DFT results

At the DFT-PBEsol level, cubic perovskite SrTaO3 (space group Pm-3m, No. 221) ((110) biaxial strain, ε = +1.5%) shows an average volume per atom of 13.2 Å³/atom.

According to r²SCAN+D3(BJ), As2 C1 V2 (space group R-3m, No. 166) has an E_form of -0.44 eV atom⁻¹.